First-principles data

B1 MgO, C$_{\mathrm{Mg}}$ / r²SCAN / distance from the C atom to its nearest neighbour, O (charge +2): 1.30 Å / displacement of the C atom from the lattice site (charge +2): 0.95 Å / distance from the C atom to its nearest neighbour, O (charge 0): 1.27 Å / displacement of the C atom from the lattice site (charge 0): 0.48 Å